First-principles data

According to r2SCAN, the (11-23)[1-100] symmetric tilt grain boundary of hcp Ru has a smallest distance between two Ru atoms of 2.43 angstrom.